{"formula": "ScZrRh6", "sg": "P4/mmm, tetragonal", "case": "neutral Rh monovacancy (site 2 of 2), cell size N_atoms = 32", "xc": "DFT (PBEsol)", "density of states within about 0.4 eV of the Fermi level [states/eV per atom]": 0.962}